Computed values

bare cubic TaN(100), distorted, ethanol adsorbed, in-plane cell area 1.54 nm²
functional: r2SCAN+rVV10
remark: not checked against measurements; a structure isn't fully relaxed; the ideal slab's distortion is peculiar to this cell
molecular adsorption energy (negative if bound): -1.29 eV

bare W(110), tris(tert-butoxy)(hydroxy)silane adsorbed on a full inhibitor layer of butanethiol (bound by BuSH → C4H9S* + ½ H2; 6.1 per nm²), 1.48 nm² cell
functional: optB88-vdW//r2SCAN+rVV10
remark: not checked against measurements
molecular adsorption energy (negative if bound): -0.88 eV